Computed values

Mg<sub>5</sub>YPt (Cmcm, orthorhombic), calcium-for-magnesium substitution (10-fold site), substitution level 1/30 | r2SCAN | substitution energy E<sub>sub</sub> 0.13 eV